Simulation summary

formula, space group, system, theory, remark, result
CrOCl, -, 2D form, PBE, -, electron effective mass 0.97 m_e
VPtS₂Se₂, "P3m1, no. 156", -, rev-vdW-DF2, -, density of states within about 0.2 eV of the Fermi level 0.407 states/eV per atom; spin polarisation near the Fermi level 71.40 %; largest spin moment on one atom 1.248 μB
Zn2SSe, P3m1, -, PBE, without LO-TO splitting, highest zone-center phonon 287 cm-1
YVSe₄, "P6̄m2, no. 187", same cell size and shape as BiVSe₄, LDA, -, magnetic moment 0.15 μB/atom